First-principles data

r2SCAN+rVV10 gives RbPrS2 [R-3m] (remark: 4f moments left out) a net magnetic moment of 0.0 μB per atom. r2SCAN+rVV10 predicts that the (110) surface plane of Ga2SbAs [#31] has an ionization potential of 4.9 eV. AMSET without the carriers' screening of phonons (r2SCAN's bands fitted to HSE06's, with spin-orbit coupling) gives UBi6O12 [#148] (temperature: 900, bands: hse06, carriers: electrons, doping: 19) a mobility of electrons at 900 K by AMSET of 0.0 cm²/(V s), a mobility of electrons at 900 K by AMSET along the second-best axis of 0.0 cm²/(V s), a share of polar phonons in the pure crystal's scattering of electrons at 900 K of 67 %, a rate at which polar phonons scatter electrons in the pure crystal at 900 K of 579.4 per ps, a mobility with 10¹⁹ electrons per cm³ at 900 K by AMSET of 0.0 cm²/(V s) and a conductivity with 10¹⁹ electrons per cm³ at 900 K by AMSET of 0.00 S/cm. r2SCAN+D4 predicts that AgSbTe3 [R3m] has a density of 7.20 g/cm³, an energy above competing phases of 64 meV/atom and a states at Fermi level of 0.66 per eV per atom. DFT (PBEsol) predicts that the (111) surface plane of NbCsO2F2 [#7] has a surface energy of 0.4 J/m². r2SCAN meta-GGA predicts that HfTaWB2 [P42/mnm] has a shear modulus of 193 GPa and a Young's modulus of 465 GPa. anisotropic Eliashberg theory in PBEsol predicts that rock-salt indium(II) selenide has a superconducting temperature by anisotropic Eliashberg theory of 7.4 K. r2SCAN meta-GGA gives WTaDyCaN4 [#51] a density of 11.14 g/cm³ and a states at Fermi level of 0.008 per eV per atom. r2SCAN, at 300 K with vibrations predicts that Na5Ca4(AsO4)4F [I-4] has a volume at 300 K with vibrations by r2SCAN of 13.38 Å³ per atom. DFT (PBEsol) predicts that AuPt2Ti3O [#227] has a volume of 14 Å³ per atom. r2SCAN meta-GGA gives Re4CN [#187] a volume of 11 Å³ per atom. r2SCAN+rVV10 gives the (111) surface plane of K2CsAs [#225] a surface energy of 0.3 J/m². r2SCAN with the coupling to phonons predicts that LaMg4Pd [Pmma] has a Sommerfeld coefficient γ in r2SCAN, with any correction for spin-orbit coupling of 15.80 mJ/(mol K²). HSE06 hybrid DFT predicts that BeGa2GeN4 [I-42m] has a computed least direct gap of 3.89 eV. r2SCAN meta-GGA gives TaBiS2 [#194] a spin polarisation of the current, negative for the minority spin of 0.00 %, a lowest plasma frequency of any direction of 3.82 eV, a highest plasma frequency of any direction of 6.07 eV, a resistivity times mean free path of 12.9 10⁻¹⁶ Ω m², a resistivity times mean free path, along the best axis of 10.7 10⁻¹⁶ Ω m² and a resistivity times mean free path, along the worst axis of 21.7 10⁻¹⁶ Ω m². r2SCAN meta-GGA gives NbTa2B2 [#65] a root-mean-square Fermi velocity of 6.38 10⁵ m/s, a plasma frequency along a of 4.18 eV, a plasma frequency along b of 4.13 eV and a plasma frequency along c of 5.39 eV. r2SCAN+U predicts that Ti2GdLaO7 [#4] has a volume of 12 Å³ per atom. r2SCAN meta-GGA gives MoSc2GeC [#63] a formation energy of -0.6 eV per atom. Meep, on r2SCAN with the gap of HSE06 gives 4H polytype of indium monoantimonide a wire-grid extinction ratio at 365 nm of 45.9 dB and a wire-grid transmittance at 365 nm of 61 %. HSEsol gives CsCuZnTiS4 [P2] a formation energy of -1.1 eV per atom. r2SCAN, with independent particles predicts that Al3Tc3Hf2Sc4 [#164] has a film's extinction coefficient k at 365 nm of 3.04 and a film's refractive index n at 365 nm of 3.02. HSE06, with r2SCAN's spin-orbit correction gives Ge31Si [#156] (wavelength: 940, thickness: 600, diameter: 5, bias: 1.2, gap: HSE06, bands: hse06) a computed band gap in the photodiode of 0.62 eV. phonons alone in r2SCAN, at 300 K predicts that LiHf3AlC4 [R3m] has a mean free path of electrons at 300 K in r2SCAN of 8.0 nm. r2SCAN meta-GGA gives IrAc4CTeI [#156] a computed band gap of 0.0 eV.